r2SCAN run on orthorhombic CsTi3O6 (space group Immm) finished: volume per atom = 15 Å^3/atom